Ni₃Te₄ (nickel telluride) in C2/m, No. 12
functional: r2SCAN
N(E) within ~0.2 eV of EF: 0.562 states/eV per atom